DFT results

At the r²SCAN level, RhMgAsO6 [P-31c] shows a maximum integrated spin magnetization within an atomic sphere of 0.73 μ_B.

At the r²SCAN level, VPt2Ge [Pmma] shows a maximum integrated spin magnetization within an atomic sphere of 1.44 μ_B.

According to r²SCAN+rVV10, Cr2PtTe6 [P-31m] has a maximum integrated spin magnetization within an atomic sphere of 3.07 μ_B.

At the r²SCAN level, Zn3Mn4Sc2C3 [C2/c] shows a maximum integrated spin magnetization within an atomic sphere of 2.04 μ_B and an energy by which the best altermagnetic configuration is favored over the best non-altermagnetic one of -37 meV per magnetic atom.

According to r²SCAN, MnFeRuAs [F-43m] has a maximum integrated spin magnetization within an atomic sphere of 3.33 μ_B.

At the r²SCAN+U level, W2CuCaO8 [P-1] shows a maximum integrated spin magnetization within an atomic sphere of 0.70 μ_B.

At the r²SCAN+U level, TiCrO3 [P1] shows a maximum integrated spin magnetization within an atomic sphere of 2.44 μ_B.

At the r²SCAN+U level, CsVMo2O8 [P-3m1] shows a maximum integrated spin magnetization within an atomic sphere of 1.47 μ_B.